DFT results

We ran DFT-r2SCAN on the (100) face of Np2Rh2In in P4/mbm, #127 (3.7 Å film) and found that its magnetic moment per atom is 1.68 μB per atom. When a neutral Ir vacancy (VIr) (next to 3 Fe, 3 Ir and 6 Rh) in Fe2Ir5Rh5 in P-1, #2 (36-atom cell) is calculated with DFT-PBEsol (remark: not the ground state), the average nearest-neighbor outward relaxation at the defect site is -0.019 Å and the largest displacement of a host atom is 0.080 Å. When In3Al2AsSb4 in Imm2, #44 is calculated with DFT-HSE06, the calculated maximum gap around the Fermi energy is 0.772 eV and the calculated occupied-unoccupied gap is 0.772 eV. We ran DFT-r2SCAN on the (100) surface of NbPtPd4 in Cmmm (7.8 Å film) and found that its WF is 4.78 eV. We ran DFT-HSE06 on the (101) face of TaPt in P4/mmm, #123 (4.6 Å film) (remark: doubtful) and found that its average DOS within approximately ±0.2 eV of the Fermi level is 0.721 states/eV per atom. When Au substituting for Sn (AuSn) in Ti2Sn in P6_3/mmc, #194 (1 in 12) is calculated with DFT-r2SCAN, the average DOS within approximately ±0.4 eV of the Fermi level is 0.877 states/eV per atom. We ran DFT-PBEsol on the (001) face of PtPd8 in I4/mmm, #139 (5.8 Å film) and found that its calculated band gap is 0.00 eV. When InAlSb2 in P-4m2 is calculated with DFT-PBEsol, the volume is 31.8 Å^3/atom. When a neutral Al vacancy (VAl) (next to 2 Al) in Y3CuAl3 in P-1, #2 (28-atom cell) is calculated with DFT-HSE06, the average DOS within approximately ±0.4 eV of the Fermi level is 0.664 states/eV per atom. We ran vdW-DF3-opt2 on Al substituting for Pd (11-fold site) in Pd2Si in P-62m (5.56% Al) and found that its average DOS within approximately ±0.4 eV of the Fermi level is 0.206 states/eV per atom. When Cl substituting for Se (ClSe) in Ca4N2Se in Cmcm, #63 (1 in 4) is calculated with DFT-PBEsol (remark: doubtful: the moment doesn't fit the electron count, so bands are partly filled on this k-mesh), the total spin moment per cell is 0.767 μ_B and the largest atomic spin magnetic moment is 0.057 μ_B. When a neutral O interstitial in BaGa in R-3m (28-atom cell) is calculated with HISS (remark: doubtful: a hybrid seldom loses a moment, so this one has probably kept a false state from its start), the total spin moment per cell is 0.000 μ_B and the largest atomic spin magnetic moment is 0.031 μ_B. We ran DFT-PBEsol on Al2SiSe in I-42d, #122 and found that its volume is 23.4 Å^3/atom. We ran DFT-PBEsol on the (101) face of Ti5RhSb2 in I4/mcm, #140 (4.6 Å film) and found that its average DOS within approximately ±0.2 eV of the Fermi level is 1.419 states/eV per atom. We ran HSE03 on the (010) face of Pb3SnS4 in C2/m, #12 (4.1 Å film) and found that its electron affinity χ is 3.02 eV. We ran DFT-HSE06 on Bi substituting for Ge (BiGe) in PdGeS3 in C2/m, #12 (1 in 6) (remark: doubtful) and found that its calculated maximum gap around the Fermi energy is 0.739 eV. We ran DFT-PBEsol on a thin film exposing the (0001) face of Sc4Ir2Si (about 15 Å thick (on the ordered crystal's own axes)) and found that its length of lattice vector a is 4.504 Å, its avg. NN distance rNN is 2.707 Å and its height difference Δz between the highest and lowest atoms is 12.85 Å. When MnFe2Cd in P4/mmm, #123 is calculated with DFT-PBEsol, the average DOS within approximately ±0.4 eV of the Fermi level is 1.034 states/eV per atom, the spin polarization near EF is -36.21 % and the largest atomic spin magnetic moment is 3.214 μ_B. When a neutral P vacancy (VP) (site 6 of 8) in In2Ga5AlP8 in P3m1, #156 (48-atom cell, from the pure elements) is calculated with DFT-PBEsol, the E_form is 3.00 eV. We ran optPBE-vdW on the (101) surface of Y4Sc3 in I4/mmm (6.8 Å film) (remark: doubtful: it includes the strain energy of another functional's geometry) and found that its γ_surf is 1.16 J/m². We ran DFT-HSE06 on C substituting for N (CN) in NbO-type tungsten mononitride (1 in 12) and found that its average DOS within approximately ±0.4 eV of the Fermi level is 0.219 states/eV per atom. We ran DFT-r2SCAN on Zn substituting for Si (ZnSi) in ZrSiS (zirconium silicon sulfide) in P4/nmm, #129 (1 in 8) (remark: doubtful) and found that its substitutional energy is 0.83 eV. We ran DFT-PBEsol on Cd substituting for Pd (CdPd) (5-fold site) in Y2Pd3PtGe4 in C222, #21 (1 in 9) and found that its average DOS within approximately ±0.4 eV of the Fermi level is 0.496 states/eV per atom. When a neutral Au-on-Al antisite in MnAu2Al in P63/mmc (32-atom cell) is calculated with SOGGA, the average DOS within approximately ±0.4 eV of the Fermi level is 0.370 states/eV per atom, the spin polarization near EF is -17.65 % and the largest atomic spin magnetic moment is 4.049 μ_B. When Ag substituting for Au (AgAu) in Au2In3 in P-3m1, #164 (25% Ag) is calculated with vdW-DF-cx, the average DOS within approximately ±0.4 eV of the Fermi level is 0.368 states/eV per atom. When Mn substituting for Ru (MnRu) in RuPd7 in Fm-3m, #225 (1 in 4) is calculated with PBEsol+SOC, the average DOS within approximately ±0.4 eV of the Fermi level is 1.520 states/eV per atom, the largest atomic spin magnetic moment is 3.800 μ_B and the maximum absolute local orbital moment is 0.024 μ_B. When Pb substituting for Bi in a sheet of MgZnBi (1 in 8) is calculated with DFT-r2SCAN (remark: doubtful), the WF is 3.92 eV. When Sn2HfSiO6 in R3, #146 is calculated with r²SCAN+rVV10, the ΔEf is -2.49 eV atom⁻¹. When the (100) face of YCuBC in P4/nmm, #129 (3.5 Å film) is calculated with DFT-r2SCAN, the avg. NN distance rNN is 1.833 Å, the extent of the slab's atomic coordinates along the surface normal is 1.514 Å and the shortest interatomic distance d_min is 1.430 Å. When Sr3YRhO6 in R-3c, #167 is calculated with HISS, the calculated maximum gap around the Fermi energy is 5.127 eV and the calculated occupied-unoccupied gap is 5.127 eV. When the (001) surface of IrBiP in P21/c (11.7 Å film) is calculated with DFT-HSE06, the calculated band gap is 0.00 eV. We ran DFT-PBEsol on MgLaPd2Ge2 in P-3m1, #164 and found that its volume is 19.0 Å^3/atom.